First-principles data

We ran DFT-LDA on Pd$_{12}$InPb$_{3}$ (Im-3m) and found that its formation energy from the elements is -0.3 eV atom⁻¹.
When ordered Cd$_{0.6}$Hg$_{0.2}$Mg$_{0.2}$Se (Cm) is calculated with GGA-PBE (remark: doubtful: it includes the strain energy of another functional's geometry), the formation energy from the elements is -0.7 eV atom⁻¹.
We ran DFT-LDA on Na$_{3}$BSe$_{2}$S (Cc) and found that its formation energy from the elements is -0.9 eV atom⁻¹.
We ran DFT-LDA on Cs$_{3}$KAg$_{2}$SbBi (Pm) (remark: doubtful: it includes the strain energy of another functional's geometry) and found that its formation energy from the elements is -0.3 eV atom⁻¹.
When In$_{4}$AsN$_{2}$Sb (Pmm2) is calculated with PBEsol+D3(BJ) (remark: doubtful: it includes the strain energy of another functional's geometry), the formation energy from the elements is 0.2 eV atom⁻¹.
When an atomically thin sheet of ordered BiSbS$_{1.5}$Te$_{1.5}$ (C2/m) (1-layer slab) is calculated with optB88-vdW, the formation energy from the elements is -0.2 eV atom⁻¹.
We ran PET-OMAD-S (machine-learned potential) on WGe$_{2}$ (I4/mmm) and found that its formation energy from the elements is 0.0 eV atom⁻¹.
We ran GGA-PBE on rock-salt LiCl (remark: doubtful: it includes the strain energy of another functional's geometry) and found that its formation energy from the elements is -1.8 eV atom⁻¹. As measured, LiCl (Fm-3m) has a formation enthalpy of -405 kJ/mol (298 K).
We ran r²SCAN on an atomically thin sheet of Bi$_{3}$SbO$_{2}$S$_{4}$ and found that its formation energy from the elements is -0.7 eV atom⁻¹.
We ran SevenNet-l3i5+D3(BJ) (machine-learned potential) on BiSb$_{3}$Se$_{2}$Te$_{4}$ (Cm) and found that its formation energy from the elements is -0.2 eV atom⁻¹.
We ran DFT-LDA on a sheet of HfTiSe2Te2 (P2/m) (1 layer) (remark: doubtful: it includes the strain energy of another functional's geometry) and found that its formation energy from the elements is -0.9 eV atom⁻¹.
We ran PET-OMat-S (machine-learned potential) on a sheet of MgP2TiS6 (C2) (1 layer) (remark: not the ground state; doubtful: it includes the strain energy of another functional's geometry) and found that its formation energy from the elements is -0.7 eV atom⁻¹.
When a sheet of Hf3SnS6Se2 is calculated with r²SCAN, the formation energy from the elements is -1.4 eV atom⁻¹.
When Ti3CN2 (Immm) is calculated with optB88-vdW (remark: doubtful: it includes the strain energy of another functional's geometry), the formation energy from the elements is -1.7 eV atom⁻¹.
When TiBr$_{3}$Cl (C2) is calculated with MACE-MPA-0 (machine-learned potential) (remark: doubtful: it includes the strain energy of another functional's geometry), the formation energy from the elements is -1.4 eV atom⁻¹.
We ran AM05 on ordered ZnS$_{0.4}$Se$_{0.4}$Te$_{0.2}$ (I-4m2) and found that its formation energy from the elements is -0.6 eV atom⁻¹.
When NiS$_{2}$ (Pnma) is calculated with PET-OMat-S (machine-learned potential), the formation energy from the elements is -0.2 eV atom⁻¹. Experiment gives NiS2 (Pa-3) a formation enthalpy of -131.4 kJ/mol (298 K).
We ran GGA-PBEsol on Ta$_{2}$NbGe$_{3}$Si$_{3}$ (C2) and found that its formation energy from the elements is -0.5 eV atom⁻¹.
When 15R-ZnS is calculated with PET-OMat-S+D3(BJ) (machine-learned potential), the formation energy from the elements is -0.9 eV atom⁻¹. When ZnS (sphalerite, F-43m) is measured, the formation enthalpy is -202.9 kJ/mol (298 K).
When a sheet of β-GaS (P63/mmc) (1 layer) is calculated with r²SCAN (remark: doubtful: it includes the strain energy of another functional's geometry), the formation energy from the elements is -0.8 eV atom⁻¹.
We ran DFT-LDA on ordered Sb$_{2}$SeS$_{0.5}$Te$_{1.5}$ (C2/m) (remark: doubtful: it includes the strain energy of another functional's geometry) and found that its formation energy from the elements is -0.2 eV atom⁻¹.
When Hf3ScGa2Al2 (C2/m) is calculated with MACE-MPA-0 (machine-learned potential), the formation energy from the elements is -0.4 eV atom⁻¹.
When an atomically thin sheet of In$_{3}$Ga$_{3}$Se$_{2}$Te$_{4}$ (Cm) (1-layer slab) is calculated with DFT-LDA (remark: doubtful: it includes the strain energy of another functional's geometry), the formation energy from the elements is -0.3 eV atom⁻¹.
When PdNiSi$_{2}$ (Pmn2$_{1}$) is calculated with GGA-PBE, the formation energy from the elements is -0.5 eV atom⁻¹.